DFT-r2SCAN predicts that cubic TaTc [Pm-3m, no. 221] has a shear modulus μ of 142 GPa and a Young's modulus of 364 GPa.